PBE run on ScInN2 (C2/m) (remark: doubtful) finished: electron band mass = 0.43 m0
r2SCAN run on ordered Ga0.75Al0.25N (Pm, monoclinic), at 16 GPa finished: electron band mass = 0.25 m0
PBE run on NaLiTaNbO6 (C2) (remark: doubtful) finished: electron band mass = 3.17 m0
PBEsol run on La2ScAlO6 (I4/m, tetragonal), +3% biaxial strain in the (001) plane finished: electron band mass = 0.75 m0